First-principles data

gas-phase ion-pair formation e⁻ + SiH3CH2SiH2Me → SiH2Me⁻ + CH2SiH3⁺ (rearranged) + e⁻, parent molecule: 1,3-disilabutane; CCSD(T)//ωB97X-D3(BJ) (remark: not checked against measurements); thermodynamic threshold (T = 0 K) 9.66 eV
gas-phase dissociative electron attachment e⁻ + LaMe2(OH) → LaMe2 + OH⁻; B2GP-PLYP-D3(BJ)//ωB97X-D3(BJ) (remark: not checked against measurements); thermodynamic threshold (T = 0 K) 3.52 eV
e + CrO2 → O + CrO+ + 2e (dissociative ionization, gas phase); PBE0-D3(BJ)//ωB97X-D3(BJ) (remark: not checked against measurements); thermodynamic threshold (T = 0 K) 13.17 eV
dissociative electron attachment to gas-phase InClI2 yielding InI2⁻ + Cl; PBE0-D3(BJ)//ωB97X-D3(BJ) (remark: not checked against measurements); thermodynamic threshold (T = 0 K) 0.34 eV